First-principles data

When WSeTe (space group No. 6) is calculated with PBE+D3(BJ), the minimum distance from Te to its nearest neighbors is 2.702 angstrom and the distance from tellurium to the furthest atom in its first coordination sphere is 2.819 angstrom.
When Cd4Mn2Se3Te3 (space group No. 6) is calculated with GGA-PBE, the minimum distance from Te to its nearest neighbors is 2.718 angstrom and the distance from tellurium to the furthest atom in its first coordination sphere is 2.837 angstrom.
When Mo4Se7Te (space group Cm) is calculated with r2SCAN+D3(BJ), the minimum distance from Te to its nearest neighbors is 2.699 angstrom and the distance from tellurium to the furthest atom in its first coordination sphere is 2.701 angstrom.
We ran rev-vdW-DF2 on W2Mo2Se7Te (space group No. 6) and found that its minimum distance from Te to its nearest neighbors is 2.712 angstrom and its distance from tellurium to the furthest atom in its first coordination sphere is 2.718 angstrom.
When SnGeSb4Te8 (space group C2/m) is calculated with GGA-PBE, the minimum distance from Te to its nearest neighbors is 2.971 angstrom and the distance from tellurium to the furthest atom in its first coordination sphere is 3.360 angstrom.
We ran GGA-PBEsol on MgPdTe4 (space group P21/c) and found that its minimum distance from Te to its nearest neighbors is 2.668 angstrom and its distance from tellurium to the furthest atom in its first coordination sphere is 2.981 angstrom.
When GeSb2SeTe3 (space group No. 8) is calculated with rev-vdW-DF2, the minimum distance from Te to its nearest neighbors is 2.847 angstrom and the distance from tellurium to the furthest atom in its first coordination sphere is 3.313 angstrom.
We ran rVV10 on Ge4SSe2Te (space group No. 6) and found that its minimum distance from Te to its nearest neighbors is 2.774 angstrom and its distance from tellurium to the furthest atom in its first coordination sphere is 2.847 angstrom.
When WMoTe4 (space group Cm) is calculated with PBE+D3(BJ), the minimum distance from Te to its nearest neighbors is 2.716 angstrom and the distance from tellurium to the furthest atom in its first coordination sphere is 2.724 angstrom.
We ran rev-vdW-DF2 on WMo3S3Te5 (space group Pm) and found that its minimum distance from Te to its nearest neighbors is 2.711 angstrom and its distance from tellurium to the furthest atom in its first coordination sphere is 2.747 angstrom.